Simulation summary

formula, system, method, remark, C_Q(⁷¹Ga) [MHz], asymmetry parameter of the nuclear quadrupole interaction
amorphous InGaZnO_x (In/Ga/Zn molar ratio 1/3/6), "Ga atom (bonded to 3 O; to 4 O without the defect; 1.26 Å from the defect) at an O vacancy with one H 4.0 Å away (charge -1; as H on metal; the missing O was bonded to 2 Ga and 2 Zn; the metals nearest to the vacant site are Ga at 1.3 Å, Zn at 1.8 Å, Zn at 2.0 Å, Zn at 3.1 Å and Ga at 3.6 Å)", r²SCAN, "such values missed their lab check; a learned potential made the glass; metals trap two of the electrons, and in HSE06 such forms are almost never as stable as charge +1; includes a lasting rearrangement of the glass", -31.0, 0.41